Computed values

crystal  space group  method  remark  result
GaAlNP  Pmn2₁  r2SCAN+D3(BJ)  doubtful: the gap is so narrow that the bands may be crossed or inverted  computed E_g 0.09 eV
Ca₄PbBi₂O₂  Pmm2  TPSSh  -  computed direct gap E_g,dir 1.448 eV
InSbF6  C2/m  r2SCAN meta-GGA  -  computed E_g 3.36 eV
TiPtAl2  P4/mmm  HSE06 hybrid DFT  doubtful: it includes the strain energy of another functional's geometry  formation energy from the elements -0.82 eV/atom